DFT results

SevenNet-l3i5+D3(BJ) (machine-learned potential) run on SrSbSe2F [P4/nmm], +2.4% biaxial strain in the (001) plane, other dimensions held finished: E(ε) − E(0) = 11.40 meV/atom, avg. in-plane stress (+ = tension) = 3.005 GPa
GGA-PBEsol run on In2Al5AsSb4P2 [Cm], -0.5% uniaxial strain along [100] finished: maximum distance from P to its first-shell neighbors = 2.583 Å, average Poisson strain = 0.164 %
GGA-PBE run on ScSb [Fm-3m], on the lattice of ScBi finished: mean nearest-neighbour distance = 3.016 Å, mean Sb-site bond distance (CN = 6) = 3.016 Å
GGA-PBE run on Ga6AlAs3Sb4 [R3m] finished: length of lattice vector a = 4.266 Å, unit cell dimension c = 73.04 Å, ρ = 5.008 g/cc, mean nearest-neighbour distance = 2.563 Å